DFT results

According to r2SCAN+U, NiMn2O6 (P-31m) has a root-mean-square displacement of Ni along one axis at 0 K of 0.038 Å, a root-mean-square displacement of Mn along one axis at 0 K of 0.037 Å and a root-mean-square displacement of O along one axis at 0 K of 0.054 Å.

According to r2SCAN+U, F5Na2Ni (C2/c) has a root-mean-square displacement of Na along one axis at 0 K of 0.067 Å, a root-mean-square displacement of Ni along one axis at 0 K of 0.041 Å and a root-mean-square displacement of F along one axis at 0 K of 0.068 Å.